Calculated properties

## HfTiZr2O8 (space group I-42m)
DFT-HSE06 results
theoretical widest gap near the Fermi level: 5.051 eV
theoretical gap between filled and empty levels: 5.051 eV